DFT results

Q: What does transition-state theory on rev-vdW-DF2//r²SCAN+rVV10 (no better than guessing on published processes) give for the initial uptake of isopropoxodimethylaluminium after the inhibitor acetic acid (100 Pa; a layer with a one-molecule gap in each cell wherever it stays) on bare Ru(0001) versus amorphous Al2O3 with 7.2 OH per nm² (precursor at 10 Pa) (remark: this method missed its lab check on sticking probabilities; first steps on ideal surfaces, not a film's selectivity; one patch of a glass that a learned potential made; the slab has a lower form; this approach missed its lab check on selectivity; uptake on Al2O3 may be too low; uptake on Ru(0001) may be too low)?
A: The log10(R_Ru(0001)/R_Al2O3) for uptake at 150 °C is 7.3 and the log10(R_Ru(0001)/R_Al2O3) for uptake at 250 °C is 6.0.